DFT results

| formula | symmetry | case | theory | remark | result |
|---|---|---|---|---|---|
| gas-phase ion-pair formation e⁻ + W(SiMe3)F5 → WF5⁻ + SiMe3⁺ + e⁻ | - | - | r2SCAN-D4//ωB97X-D3(BJ) | not checked against measurements | thermochemical threshold energy at 0 K 6.20 eV |
| oxygen-deficient Mg-doped rutile TiO₂ (1 Ti-site Mg and 1 O vacancy in 8 f.u.) | - | lowest arrangement found, (110) film clamped to the lattice of SnO2, space group P1, the ideal rutile cell's axes a ≤ b, single domain at 0 K and fixed strain | DFT (LDA) | the same calculation in r2SCAN+rVV10 missed its lab check; for one orientation of the dopants; the cell is polar, so this may be a frozen ferroelectric's response; undoped rutile TiO2 comes out much too soft | mean static permittivity 37.2; static permittivity normal to the film 31.5; static permittivity along a 32.3; static permittivity along b 32.2; static permittivity along c 47.3 |
| conversion of surface-bound cyclo[C(C)CHCHCHCH] to cyclo[C(C)CCHCHCH] by O adatoms, with OH* as co-product, on Rh(211) | - | - | optB88-vdW//rev-vdW-DF2 | the same calculation in rev-vdW-DF2 missed its lab check | activation barrier from the separately adsorbed reactants 1.47 eV |
| distorted cubic TaN(100) without adsorbates | - | intact adsorbed MeOH, coverage 0.65 per nm² | r2SCAN on r2SCAN+rVV10 geometries | the thin slab distorts; the surface is metastable, as it has a lower form | work function with the adsorbate 2.85 eV |
| clean (0001) facet of Ru | - | reaction Ru(EtCp)2 → C14H17Ru* + H* (by C-H scission; Ru(EtCp)2 = bis(ethylcyclopentadienyl)ruthenium) at a full inhibitor layer of pivalic acid (bound by tBuCOOH → C5H9O2* + ½ H2; 3.8 per nm²), 1.57 nm² cell | rev-vdW-DF2//r2SCAN+rVV10 | not checked against measurements; the inhibitors move aside, over an unknown barrier | reaction energy (from the separated reactants to the adsorbed products) 0.30 eV |
| dititanium nitride (Ti₂N) | P4₂/mnm | germanium diffusion by exchange with a vacancy, on Ti's site, paired with a vacancy of Ti | PBEsol on r2SCAN geometries | not checked against measurements; the host rearranges differently round the pair and the lone vacancy | solute-vacancy binding energy (positive if they attract) 1.27 eV |
| vacuum-separated ZrO₂ (100) slab containing 6 cation planes and constructed from the antipolar orthorhombic structure (space group Pbca) | - | indexed on a 10.1 × 5.3 × 5.1 Å cell, with 2 H2O taken up on each face per 27 Å² cell | HSE06 on r2SCAN+rVV10 geometries | the same calculation in r2SCAN+rVV10 missed its lab check | surface energy (mean of both faces, relative to the crystal and free H2O at 0 K) -0.04 J/m²; energy change from the bare film (per H2O taken up, negative if favorable) -1.495 eV |
| amorphous WO3 with 4.1 OH per nm² (a model of tungsten's native oxide) | - | reaction O-H* + HfCl4 → O-HfCl3* + HCl at a full inhibitor layer of acetic acid (bound by AcOH + OH* → C2H3O2* + H2O; 3.4 per nm²), 1.46 nm² cell, gas at 10 Pa | transition-state theory on ωB97M-V//r2SCAN+rVV10 | not checked against measurements; from a constrained structure, not a true saddle; one patch of a glass that a learned potential made; with estimated vibrations | log10 of the net rate per site in s⁻¹, ignoring competing reactions (150 °C) -6.6; log10 of the net rate per site in s⁻¹, ignoring competing reactions (250 °C) -2.9; log10 of the net rate per site in s⁻¹, ignoring competing reactions (350 °C) -2.1 |